Calculated properties

CuMg2InS4 (space group I-42m) by ensemble Monte Carlo (on r²SCAN's valleys corrected by HSE06) -> mean velocity of electrons over their first 50 nm at 100 kV/cm and 600 K 1.18 10⁷ cm/s, drift velocity of electrons at 100 kV/cm and 600 K 1.15 10⁷ cm/s
Zn2AsI (space group I-42d), temperature: 300 by Boltzmann equation in PBEsol -> mean lattice thermal conductivity at 300 K by the Boltzmann equation in PBEsol 1.46 W/(m K), lattice thermal conductivity in its worst direction at 300 K by the Boltzmann equation in PBEsol 1.41 W/(m K), ratio of the best direction's lattice thermal conductivity to the worst's at 300 K by the Boltzmann equation in PBEsol 1.11, mean width of the phonons, as a share of their frequency, at 300 K by the Boltzmann equation in PBEsol 4.50 %, share of the lattice thermal conductivity that is tunnelling between modes at 300 K by the Boltzmann equation in PBEsol 10.09 %
tetragonal Nd2EuS4 (neodymium europium sulfide) (space group I-42d) by r²SCAN+rVV10 -> volume 22.6 Å³ per atom
NiZnAl4 (space group I41/amd) by r2SCAN -> volume 16.0 Å³ per atom